Computed values

- Mg6CdZnO8 (P4/mmm), at 600 K: r2SCAN meta-GGA lattice thermal conductivity (a) 5.6 W/(m K), lattice thermal conductivity (b) 5.6 W/(m K), lattice thermal conductivity (c) 5.4 W/(m K)
- NiPt2Se6 (C2/m), at 600 K: r2SCAN+rVV10 lattice thermal conductivity 13 W/(m K), isotopically pure lattice thermal conductivity 13 W/(m K), lattice thermal conductivity in 100 nm grains 7.1 W/(m K), lattice thermal diffusivity 6.7 mm²/s, isochoric heat capacity 1.88 MJ/(m³ K), heat capacity weighted anharmonic linewidth percent of frequency 1.4
- SrCaLaSbO₆ (#7), at 300 K: r2SCAN meta-GGA lattice thermal conductivity 3.3 W/(m K), isotopically pure lattice thermal conductivity 3.3 W/(m K), lattice thermal conductivity in 100 nm grains 2.2 W/(m K), lattice thermal diffusivity 1.4 mm²/s, isochoric heat capacity 2.37 MJ/(m³ K), heat capacity weighted anharmonic linewidth percent of frequency 2.6
- BaGeTeO₆ (#163), at 300 K: r2SCAN meta-GGA lattice thermal conductivity 8.1 W/(m K), isotopically pure lattice thermal conductivity 8.2 W/(m K), lattice thermal conductivity in 100 nm grains 5.8 W/(m K), lattice thermal diffusivity 3.9 mm²/s, isochoric heat capacity 2.07 MJ/(m³ K), heat capacity weighted anharmonic linewidth percent of frequency 1.1
- Tl2Zr3OF12 (R-3m), at 300 K: r2SCAN meta-GGA lattice thermal conductivity (a) 1.0 W/(m K), lattice thermal conductivity (b) 1.0 W/(m K), lattice thermal conductivity (c) 0.51 W/(m K)
- copper manganese aluminum selenide Cu₂MnAlSe₄ (#82), at 300 K: r2SCAN meta-GGA (remark: metallic, and in good metals electrons carry most of the heat; the lattice part leaves out scattering by electrons, so may be too high) lattice thermal conductivity 7.0 W/(m K), isotopically pure lattice thermal conductivity 7.0 W/(m K), lattice thermal conductivity in 100 nm grains 3.3 W/(m K), lattice thermal diffusivity 4.0 mm²/s, isochoric heat capacity 1.76 MJ/(m³ K), heat capacity weighted anharmonic linewidth percent of frequency 1.4
- strontium platinum oxide Sr₃Pt₂O₆ (#15), at 300 K: r2SCAN meta-GGA lattice thermal conductivity (a) 5.5 W/(m K), lattice thermal conductivity (b) 3.3 W/(m K), lattice thermal conductivity (c) 5.4 W/(m K)
- Cu₂HgSnTe₂S₂ (#5), at 300 K: r2SCAN+rVV10 lattice thermal conductivity 1.6 W/(m K), isotopically pure lattice thermal conductivity 1.6 W/(m K), lattice thermal conductivity in 100 nm grains 0.97 W/(m K), lattice thermal diffusivity 1.0 mm²/s, isochoric heat capacity 1.57 MJ/(m³ K), heat capacity weighted anharmonic linewidth percent of frequency 2.7
- silver niobium telluride Ag₃NbTe₄ (#215), at 600 K: r2SCAN+rVV10 lattice thermal conductivity 1.1 W/(m K), isotopically pure lattice thermal conductivity 1.1 W/(m K), lattice thermal conductivity in 100 nm grains 0.72 W/(m K), lattice thermal diffusivity 0.88 mm²/s, isochoric heat capacity 1.29 MJ/(m³ K), heat capacity weighted anharmonic linewidth percent of frequency 6.0
- calcium bismuth fluoride Ca₅Bi₃F (#140), at 300 K: r2SCAN+rVV10 lattice thermal conductivity (a) 1.0 W/(m K), lattice thermal conductivity (b) 1.0 W/(m K), lattice thermal conductivity (c) 1.1 W/(m K)
- CuMg(SO4)2 (P21/c), at 300 K: r2SCAN meta-GGA lattice thermal conductivity 4.2 W/(m K), isotopically pure lattice thermal conductivity 4.2 W/(m K), lattice thermal conductivity in 100 nm grains 3.1 W/(m K), lattice thermal diffusivity 1.8 mm²/s, isochoric heat capacity 2.30 MJ/(m³ K), heat capacity weighted anharmonic linewidth percent of frequency 1.9
- ordered SrSe₀.₂₅S₀.₇₅ (#12), at 600 K: r2SCAN+rVV10 lattice thermal conductivity 3.6 W/(m K), isotopically pure lattice thermal conductivity 3.6 W/(m K), lattice thermal conductivity in 100 nm grains 2.6 W/(m K), lattice thermal diffusivity 2.4 mm²/s, isochoric heat capacity 1.46 MJ/(m³ K), heat capacity weighted anharmonic linewidth percent of frequency 2.6
- lanthanum nickel cobalt oxide La₄NiCo₃O₁₂ (#2), at 300 K: r2SCAN+U lattice thermal conductivity (a) 4.1 W/(m K), lattice thermal conductivity (b) 4.2 W/(m K), lattice thermal conductivity (c) 3.0 W/(m K)
- 12R-Ba₄CeMn₃O₁₂, at 600 K: r2SCAN+U lattice thermal conductivity 1.7 W/(m K), isotopically pure lattice thermal conductivity 1.7 W/(m K), lattice thermal conductivity in 100 nm grains 1.5 W/(m K), lattice thermal diffusivity 0.60 mm²/s, isochoric heat capacity 2.77 MJ/(m³ K), heat capacity weighted anharmonic linewidth percent of frequency 4.3
- chalcopyrite CuGaSe2 (I-42d), at 600 K: r2SCAN meta-GGA lattice thermal conductivity 3.6 W/(m K), isotopically pure lattice thermal conductivity 3.6 W/(m K), lattice thermal conductivity in 100 nm grains 1.8 W/(m K), lattice thermal diffusivity 1.9 mm²/s, isochoric heat capacity 1.87 MJ/(m³ K), heat capacity weighted anharmonic linewidth percent of frequency 4.4
- thallium lead zirconium sulfide Tl₂PbZrS₄ (#15), at 300 K: r2SCAN+rVV10 lattice thermal conductivity 0.93 W/(m K), isotopically pure lattice thermal conductivity 0.93 W/(m K), lattice thermal conductivity in 100 nm grains 0.75 W/(m K), lattice thermal diffusivity 0.60 mm²/s, isochoric heat capacity 1.55 MJ/(m³ K), heat capacity weighted anharmonic linewidth percent of frequency 5.3
- Cu2Ga2TeS3 (C2), at 300 K: r2SCAN meta-GGA lattice thermal conductivity (a) 8.4 W/(m K), lattice thermal conductivity (b) 6.9 W/(m K), lattice thermal conductivity (c) 8.1 W/(m K)
- hexagonal Mn₃Ga, at 600 K: r2SCAN meta-GGA (remark: metallic, and in good metals electrons carry most of the heat; the lattice part leaves out scattering by electrons, so may be too high) lattice thermal conductivity (a) 5.1 W/(m K), lattice thermal conductivity (b) 5.1 W/(m K), lattice thermal conductivity (c) 7.3 W/(m K)
- cadmium arsenide CdAs₂ (#98), at 600 K: r2SCAN+rVV10 lattice thermal conductivity 1.7 W/(m K), isotopically pure lattice thermal conductivity 1.7 W/(m K), lattice thermal conductivity in 100 nm grains 1.2 W/(m K), lattice thermal diffusivity 1.1 mm²/s, isochoric heat capacity 1.64 MJ/(m³ K), heat capacity weighted anharmonic linewidth percent of frequency 4.1
- manganese iron gallium oxide Mn₂FeGaO₆ (#1), at 600 K: r2SCAN+U lattice thermal conductivity (a) 3.8 W/(m K), lattice thermal conductivity (b) 3.8 W/(m K), lattice thermal conductivity (c) 4.2 W/(m K)
- Rb3K5H8 (R-3m), at 300 K: r2SCAN meta-GGA lattice thermal conductivity (a) 2.1 W/(m K), lattice thermal conductivity (b) 2.1 W/(m K), lattice thermal conductivity (c) 2.1 W/(m K)
- InSbO₄ (#14), at 300 K: r2SCAN meta-GGA lattice thermal conductivity (a) 20 W/(m K), lattice thermal conductivity (b) 19 W/(m K), lattice thermal conductivity (c) 22 W/(m K)
- strontium cobalt indium oxide Sr₂CoInO₅ (#36), at 600 K: r2SCAN+U lattice thermal conductivity (a) 2.4 W/(m K), lattice thermal conductivity (b) 1.4 W/(m K), lattice thermal conductivity (c) 1.4 W/(m K)
- strontium niobium nitride Sr₂NbN₃ (#15), at 300 K: r2SCAN meta-GGA lattice thermal conductivity (a) 2.5 W/(m K), lattice thermal conductivity (b) 2.1 W/(m K), lattice thermal conductivity (c) 2.1 W/(m K)